DFT results

With hybrid DFT (HSE06), we obtain for Er1 K1 Mo2 O8 [Pbcn] (remark: 4f levels left out) a theoretical VBM–CBM gap of 4.98 eV.